Calculated properties

r²SCAN+rVV10 gives the reaction AlMe2* → AlMe* + Me* (further dissociation; following AlMe3 → AlMe2* + Me*; the grafted Al is bonded to two Ge of the surface) on unpassivated Ge(100) p(2×2) surface with buckled dimers (1.28 nm² surface cell) a TS distance between the C and Ge atoms that become bonded of 2.44 Å, a transition-state interatomic distance of the Al–C bond broken in the reaction of 2.30 Å and a lower bound on the imaginary frequency of the transition state of 369 cm^-1.